Calculations on Sc2GaSi in Amm2, no. 38 with DFT (r2SCAN) (remark: metallic, and in good metals electrons carry most of the heat) yield a bulk-to-shear modulus ratio of 1.41, a v_l of 6.71 km s⁻¹, a shear-wave speed c_s of 4.05 km s⁻¹, a Debye-averaged speed of sound of 4.48 km s⁻¹, a T_D of 499 K and a minimum lattice contribution to the thermal conductivity of 1.2 W/m·K.

Calculations on BiRuS in P21/c with DFT (r2SCAN) yield a bulk-to-shear modulus ratio of 1.57, a v_l of 4.93 km s⁻¹, a shear-wave speed c_s of 2.89 km s⁻¹, a Debye-averaged speed of sound of 3.21 km s⁻¹, a T_D of 353 K and a minimum lattice contribution to the thermal conductivity of 0.82 W/m·K.

Calculations on Ba2In3Al4Sn in P-4m2, no. 115 with DFT (r2SCAN) (remark: metallic, and in good metals electrons carry most of the heat) yield a bulk-to-shear modulus ratio of 1.71, a v_l of 4.02 km s⁻¹, a shear-wave speed c_s of 2.31 km s⁻¹, a Debye-averaged speed of sound of 2.56 km s⁻¹, a T_D of 254 K and a minimum lattice contribution to the thermal conductivity of 0.53 W/m·K.

Calculations on CuZn3Se4 in P-43m, no. 215 with DFT (r2SCAN) (remark: metallic, and in good metals electrons carry most of the heat) yield a bulk-to-shear modulus ratio of 3.07, a v_l of 4.18 km s⁻¹, a shear-wave speed c_s of 1.99 km s⁻¹, a Debye-averaged speed of sound of 2.24 km s⁻¹, a T_D of 238 K and a minimum lattice contribution to the thermal conductivity of 0.58 W/m·K.